DFT results

With WC, we obtain for Pd₂AuIn₂ (P4/mbm) a DOS near EF (about ±0.2 eV) of 0.329 states/eV per atom.
Calculations on the (100) surface of WPt₅ (Cmmm) (3.9 Å thick film) with hybrid DFT (HSE06) yield a DOS near EF (about ±0.2 eV) of 0.500 states/eV per atom.
Calculations on the (001) surface of Ca₃Ir₂Zn₃ (Cmcm) (7.4 Å thick film) with hybrid DFT (HSE06) yield a DOS near EF (about ±0.2 eV) of 0.147 states/eV per atom.
Calculations on Pt5NiGeSi2 (I-4m2) with vdW-DF2 yield a DOS near EF (about ±0.2 eV) of 0.317 states/eV per atom.
Calculations on Ti₄TaRu₃Al₂ (P4mm) with BEEF-vdW yield a DOS near EF (about ±0.2 eV) of 0.992 states/eV per atom.
With SOGGA, we obtain for the (11-20) surface of ordered Sr₀.₅Ca₀.₅F (R-3m) (12.3 Å thick film) a DOS near EF (about ±0.2 eV) of 0.306 states/eV per atom.
Calculations on an atomically thin sheet of HfTaS₂Se₂ (C2/m) (1 monolayer) with MS0 yield a DOS near EF (about ±0.2 eV) of 0.380 states/eV per atom.
With DFT (PBEsol), we obtain for the (10-10) surface of LiYCu₂P₂ (P-3m1) (3.4 Å thick film) a DOS near EF (about ±0.2 eV) of 0.348 states/eV per atom.
Calculations on the (001) surface of Ce₂Ni₂Sn (Immm) (7.7 Å thick film) with PBEsol+SOC yield a DOS near EF (about ±0.2 eV) of 2.770 states/eV per atom, a largest single-site spin moment (m_max) of 0.770 μB and a maximum on-site orbital magnetic moment (absolute value) of 0.639 μB.
Calculations on the (100) surface of ZrTiAs (I4/mmm) (7.5 Å thick film) with DFT (r2SCAN) yield a DOS near EF (about ±0.2 eV) of 0.975 states/eV per atom.
Calculations on Cu8In (I4/mmm) with BEEF-vdW yield a DOS near EF (about ±0.2 eV) of 0.306 states/eV per atom.
Calculations on the (10-10) surface of Hf₃Ti₃Ge₂Si (P-62m) (12.1 Å thick film) with r²SCAN+SOC yield a DOS near EF (about ±0.2 eV) of 0.835 states/eV per atom.
With hybrid DFT (HSE06), we obtain for the (001) surface of Pd₄Ag₅ (I4/mmm) (4.0 Å thick film) (remark: doubtful) a DOS near EF (about ±0.2 eV) of 0.287 states/eV per atom.
Calculations on the (110) surface of In₃Te (P4/mmm) (13.9 Å thick film) with hybrid DFT (HSE06) yield a DOS near EF (about ±0.2 eV) of 0.305 states/eV per atom.
With PBEsol+SOC, we obtain for the (10-11) surface of Co7Pt6 (R-3m) (4.0 Å film) a DOS near EF (about ±0.2 eV) of 1.198 states/eV per atom, a largest single-site spin moment (m_max) of 1.976 μB and a maximum on-site orbital magnetic moment (absolute value) of 0.142 μB.
Calculations on the (001) surface of W2Mo (I4/mmm) (9.4 Å film) with DFT (PBEsol) yield a DOS near EF (about ±0.2 eV) of 1.049 states/eV per atom.